Q: What does r2SCAN+rVV10 give for a metal-ferroelectric-metal stack of (001)-oriented P4mm PbTiO$_3$ and Al(001) electrodes at zero bias (16 cation planes thick, ending in TiO2 below and PbO above, fcc Al strained to fit the film, abrupt single-domain model, polarized toward the top interface) (remark: not checked against measurements)?
A: The out-of-plane strain at the film center relative to bulk with the same in-plane lattice parameters is 1.1 % and the average out-of-plane polar off-centering of cations relative to anions in the bulk is 0.41 Å.